Crystal & Space group & Case & Theory & Remark & Result \\
\hline
amorphous InGaZnO4 generated with a cooling rate of 270 K/ps & - & O atom (bonded to 2 In and 2 Zn; 3.78 Å from the defect) at an O vacancy (charge 0; the missing O was bonded to 1 In, 1 Ga and 2 Zn; nearest metals Ga at 1.5 Å, In at 1.9 Å, Zn at 2.2 Å, Zn at 2.5 Å and In at 3.5 Å) & LAK on r²SCAN geometries & such values missed their lab check; a learned potential made the glass & quadrupole coupling C_Q of ¹⁷O 3.15 MHz \\
the reaction Ti(CH3NCH2)(N(CH3)2)* → Ti(N(CH3)2)* + CH3NCH2* on Si-terminated C49-TiSi2(021) (axes a < c < b) & - & - & optB88-vdW//rev-vdW-DF2 & the same calculation in rev-vdW-DF2 missed its lab check & activation barrier from the adsorbed reactant 0.92 eV \\
Ga–As bond scission in Ga(OH)2(H2O)-AsH2, a molecular model of GaAs, via acidic hydrolysis with H3O⁺ in water & - & 4 further explicit waters, etchant at 1 mol/L, hydrolysis & LC-ωPBE-D3(BJ)/SMD//B3LYP-D4 & this method missed its lab check; the metal has fewer neighbors than in many solids, so may react far more easily than its film; the metal may hold too few waters; ωB97M-V's barriers on metals are below measured ones & Gibbs energy barrier at 25 °C (largest rise from the reactants or any minimum reached first) 61.9 kJ/mol; log10 of the Eyring rate per bond in s⁻¹ (25 °C, 1 mol/L of etchant) 1.9 \\
In-substituted wurtzite AlN (16.7% cation-site substitution) & - & (0001) film at -2% biaxial strain, one quasi-random Al40In8N48 cell, uniform polarization reversal through the layered hexagonal structure & r²SCAN+rVV10 & - & mean travel of the anions relative to the cations 1.291 Å; effective charge of an anion over its travel -2.92 e \\
neutral Ir atom interacting with a neutral Au atom in vacuum & - & lowest electronic state found, head-on collision, by centre-of-mass energy & scalar-relativistic PBE0 & not checked against measurements; lacks spin-orbit coupling, which matters here & distance of closest approach (at 1 eV) 1.997 Å; distance of closest approach (at 3 eV) 1.907 Å; distance of closest approach (at 10 eV) 1.732 Å; distance of closest approach (at 30 eV) 1.519 Å; distance of closest approach (at 100 eV) 1.259 Å \\
the reaction H2O* → OH* + H* on Al-terminated Al3Ti(110) & - & - & RPBE//rev-vdW-DF2 & - & activation barrier from the adsorbed reactant 0.65 eV; energy of the transition state relative to the gas-phase reactant 0.43 eV \\
HCN adsorbed on the Al/Rh termination of RhAl(110) & - & - & rev-vdW-DF2 & - & zero-point energy change on adsorption 0.04 eV; net Bader charge on the adsorbate -1.05 e; work function change on adsorption (one adsorbate per 1.01 nm²) -0.31 eV; highest harmonic wavenumber of the adsorbate 2993 cm-1 \\
amorphous 3:2:1 indium-gallium-zinc oxide & - & In atom (bonded to 5 O; 3.87 Å from the defect) at an O vacancy (charge 0; the missing O was bonded to 2 In and 1 Ga; nearest metals In at 1.7 Å, In at 1.8 Å, Ga at 2.4 Å, In at 3.0 Å and Ga at 3.4 Å) & r2SCAN & not checked against measurements; a learned potential made the glass; with the core hole its sign may differ & initial-state In 1s binding-energy shift (relative to its element's mean in the defect-free film) 0.23 eV; initial-state In 1s binding-energy shift (relative to the same atom without the defect) 0.00 eV \\
surface reaction MoCl2(a) → MoCl(a) + Cl(a) on the Si termination of hexagonal MoSi2(10-11) & - & - & rev-vdW-DF2 & this method puts whole depositions too far uphill; a bond is so stretched that an adsorbate may be little more than its pieces & reaction energy (each species adsorbed separately) -0.35 eV \\
gaseous Rh(EtCp)(cod) & - & 10 Pa in 100 Pa of N2, cod: 1,5-cyclooctadiene & unimolecular rate theory on ωB97M(2)//PBE0-D3(BJ) & the same calculation in ωB97M-V missed its lab check on main-group rates; faster routes may be missing; the fastest channel needs a change of spin, so may be far slower & log10 of an upper bound on the total one-step unimolecular decomposition rate in s⁻¹ (100 °C) -28.0; log10 of an upper bound on the total one-step unimolecular decomposition rate in s⁻¹ (200 °C) -18.1; log10 of an upper bound on the total one-step unimolecular decomposition rate in s⁻¹ (300 °C) -11.7; log10 of an upper bound on the total one-step unimolecular decomposition rate in s⁻¹ (400 °C) -7.0; temperature at which an upper bound on the total one-step unimolecular decomposition rate reaches 0.01 s⁻¹ 555 °C \\
InP (indium phosphide) & - & interstitial platinum & DD-RSH-CAM & a lower state may be missing; this method missed its lab check on levels & emission width at 300 K (electron capture at charge +1) 0.25 eV \\
Si & - & substitutional silver, charge -1, spin 1, about C3v symmetry, nucleus: Si with 3 Si at 2.32 Å and 1 Ag at 2.41 Å, 2.41 Å from the atom with the most spin & PBEsol on HSE06 geometries & the ground state is unsure; rough, as it's sensitive to the k-mesh; the isotropic part lacks core polarization & isotropic ²⁹Si hyperfine coupling a 8.28 MHz; axial ²⁹Si hyperfine coupling b (A∥ = a + 2b) 0.27 MHz \\
β-Si3N4(0001) with 6.0 NH2 and 6.0 NH per nm² & - & band of the antisymmetric C-H stretch of CH3 bonded to Si (2 modes per cell) at the reacting site after the step N-H* + SiMe2(NMe2)2 → N-SiMe(NMe2)2* + CH4, 1.5 nm² cell & rev-vdW-DF2 & the product may have lower forms & mean length of the stretching bonds 1.103 Å \\
gas-phase reaction SeCl(NHtBu) → SeCl + NHtBu & - & - & ωB97M-V//PBE0-D3(BJ) in PySCF & not checked against measurements & bond dissociation enthalpy at 298 K 249.6 kJ/mol \\
CaF2 (bulk) & Fm-3m & etch reaction CaF2(s) + 2 Hacac(g) → Ca(acac)2(g) + 2 HF(g) & RPBE//r²SCAN+rVV10 & only r2SCAN+rVV10 has a lab check's verdict & overall reaction energy per atom removed 2.32 eV \\
amorphous 1:2:1 indium-gallium-zinc oxide & - & Ga atom (bonded to 4 O; 3.28 Å from the defect) at an O vacancy holding two H (charge +2; as one H on metal and a hydroxyl; the missing O was bonded to 1 In, 2 Ga and 1 Zn; nearest metals Zn at 1.8 Å, In at 2.0 Å, Ga at 2.4 Å, Ga at 2.8 Å and Ga at 3.2 Å) & r2SCAN & such values missed their lab check; a learned potential made the glass; includes a lasting rearrangement of the glass & quadrupole coupling C_Q of ⁷¹Ga 38.7 MHz; field-gradient asymmetry η 0.18 \\